NV⁻ colour centre with one cap and one back Ge atom in diamond containing 0.57% carbon-13 and strained by (+2, +2, −2)% by r²SCAN with core polarisation -> ¹³C Fermi contact term at C1 178 MHz